DFT results

According to r2SCAN+SOC, CoNi15Al4 (P4/mmm) has an orbital magnetic moment of cobalt with spins along c of 0.073 μ_B and a μ_orb of Co (spins ∥ a) of 0.078 μ_B.
At the DFT (r2SCAN) level, CaPd3P2 (C2/m) shows a nearest-neighbour spacing d(P–P) of 2.15 Å, a distance between the nearest palladium and phosphorus atoms of 2.35 Å and a distance between the nearest calcium and phosphorus atoms of 2.98 Å.
According to DFT (r2SCAN), HoNi2B2 (C2/c) (remark: 4f levels left out) has a theoretical bandgap energy of 0.0 eV.
According to DFT (r2SCAN), V3WFe2 (P4/mmm) has a volume-normalised absorption cross-section of a small spherical particle in water over 400–700 nm of 10 μm²/μm³ and a volume-normalised absorption cross-section of a small spherical particle in water over 700–1350 nm of 4.4 μm²/μm³.
At the hybrid DFT (HSE06) level, Pm(BH4)3 (Fm-3c) (remark: 4f levels left out) shows a theoretical smallest direct band-gap energy Eg,dir of 5.80 eV.
According to DFT (r2SCAN), MgPdZn6 (C2/m) has an interband imaginary permittivity ε″ at 3 eV of 12 and an interband imaginary permittivity ε″ at 5 eV of 4.0.
According to DFT (r2SCAN), Ba3Mg4Pd4 (Immm) has a Ba 5d PDOS at EF (states/eV/Ba atom) of 0.61 and a Pd 4d PDOS at EF (states/eV/Pd atom) of 0.097.
At the DFT (r2SCAN) level, Nb3Mn (Immm) shows a mean Nb Bader volume of 17.3 Å³ and a mean Mn Bader volume of 15.6 Å³.